At the r2SCAN+rVV10 level, a free-standing (112) slab of tetragonal (P42/nmc) ZrO2 with 8 cation layers (indexed on a 3.6 × 3.6 × 5.2 Å cell, with 3 × (O replaced by 2 F) on each face per 37 Å² cell) (remark: not checked against measurements; it may have no barrier to the lower form; only metastable) shows an average cation–F bond length for surface F coordinated to 1 cation of 1.88 Å, an average Bader charge of surface F bonded to 1 cation of -0.65 e, an avg. bond length of surface F (CN = 2) of 2.16 Å, an average Bader charge on surface F atoms bonded to 2 cations of -0.76 e, an avg. bond length of surface F (CN = 3) of 2.30 Å and an average Bader charge on surface F atoms bonded to 3 cations of -0.77 e.

At the r2SCAN+rVV10 level, an unsupported (-101) nanosheet comprising 8 cationic layers of m-Hf0.5Zr0.5O2 (P21/c) (Hf and Zr in alternate planes, with 1 HF taken up on each face per 35 Å² cell) (remark: not checked against measurements) shows an average cation–F bond length for surface F coordinated to 1 cation of 1.92 Å, an average Bader charge of surface F bonded to 1 cation of -0.71 e, an avg. bond length of surface O (CN = 3) of 2.10 Å, an average Bader charge on surface O atoms bonded to 3 cations of -1.31 e, an average M–OH bond length for surface OH coordinated to 2 cations of 2.18 Å and a mean net Bader charge of OH bridging 2 cations at the surface of -0.68 e.

At the r2SCAN+rVV10 level, an unsupported (-111) nanosheet comprising 5 cationic layers of m-HfO2 (P21/c) (with 4 HF taken up on each face per 44 Å² cell) (remark: not checked against measurements) shows an average cation–F bond length for surface F coordinated to 1 cation of 2.02 Å, an average Bader charge of surface F bonded to 1 cation of -0.75 e, an avg. bond length of surface F (CN = 2) of 2.19 Å, an average Bader charge on surface F atoms bonded to 2 cations of -0.77 e, an avg. bond length of surface F (CN = 3) of 2.22 Å and an average Bader charge on surface F atoms bonded to 3 cations of -0.78 e.